DFT results

At the r2SCAN+rVV10 level, a 4-atom Mg cluster on bare Ti-terminated TiN(111) (lowest total energy among the structures sampled, no cluster-surface reaction) (remark: this method missed its lab check; the slab's magnetism may be an artefact) shows a binding energy per atom against isolated adatoms (positive if bound) of 0.09 eV, an energy to detach one atom as an isolated adatom of 0.18 eV, an energy per atom relative to the bulk metal of -0.46 eV, a binding energy per atom against free atoms (positive if bound) of 2.27 eV and an energy to split into adsorbed clusters of 2 and 2 atoms of 0.31 eV.
At the PBE0-D3(BJ)/SMD//B3LYP-D4 with no outer waters level, the aqueous equilibrium [Sn(NH3)3(H2O)2]²⁺ + NH3 ⇌ [Sn(NH3)4]²⁺ + 2 H2O (remark: the same calculation in ωB97M-V/SMD missed its lab check; the method's mean absolute error on like measurements is 8.8 log units) shows a log10 of the binding constant at 25 °C of 3.4.
At the PBEsol level, the band of the O-H stretch of hydrogen-bonded OH bonded to two Hf (3 modes per cell) on hydroxylated monoclinic HfO2(-111), with 2.3 terminal OH, 2.3 bridging OH and 2.3 H2O per nm² (1.3 nm² cell) (remark: not checked against measurements) shows an infrared intensity (per cell, field normal to the surface) of 46 km/mol.
According to r2SCAN+rVV10, the reaction GeH4(g) + H* → GeH3* + H2(g) (exchange with a surface group; the molecule's H atom bonds to the surface group's H atom, and the rest of the molecule stays on the surface) at a surface Ga atom on hydrogen-terminated GaN(0001) surface (H coverage of 3/4 monolayer, surface supercell of 1.05 nm²) (remark: not checked against measurements) has an activation barrier (from the adsorbed state) of 1.44 eV, a transition-state energy (relative to the separated reactants) of 0.78 eV and a reverse barrier (from the adsorbed products) of 1.47 eV.